Simulation summary

polar orthorhombic (Pca21) Hf0.5Zr0.5O2 with La on 6.25% of the cation sites and compensating vacancies on 1.56% of the O sites, clamped to the polar phase's (111) plane at 0% biaxial strain, in its own lowest orientation, one quasi-random Hf15Zr15La2O63 cell by r2SCAN+rVV10 => effective coordination number of La 6.5, mean bond length of La 2.394 Å, effective coordination number of Hf 6.7, mean bond length of Hf 2.133 Å, effective coordination number of Zr 6.5, mean bond length of Zr 2.141 Å